DFT results

Formula, Space group, System, Functional, Bulk modulus K [GPa]
Nb2NiAl3, R-3m, -, PBEsol, 168
MoPt3Ni, "C2/c, monoclinic", -, PET-OMat-S (machine-learned potential), 240
Ni2FeGaN, P4/mmm, -, PET-OMat-S (machine-learned potential), 200
Sc2CoIn, "P4/mmm, tetragonal", -, MACE-MPA-0 (machine-learned potential), 85
Sc5Co4Sn, P4/mmm, -, PBEsol, 111
Ca2Ir4InGe3, "P-4m2, tetragonal", -, MACE-MPA-0 (machine-learned potential), 118
Au2PbGa2, P63/mmc, -, HSE06, 71
Fe2PtPdNi2, "P4/mmm, tetragonal", -, r2SCAN, 200
CaCoPdGe2, "I-4m2, tetragonal", -, PBEsol, 98
Co2Ga2Se5, "P-3m1, trigonal", -, rVV10, 46
Au2AgSn, "P4/mmm, tetragonal", -, r2SCAN, 102
SrPtAl2, "P21/m, monoclinic", on the lattice of SrFeAl2, PET-OMat-S (machine-learned potential), 80